Crystal  Space group  Theory  Result
(011)-oriented La(CN2)F surface  Cmcm  r2SCAN  surface energy γ 0.81 J m-2
Hf2Fe3Si  P63/mmc  r2SCAN  incompressibility 168 GPa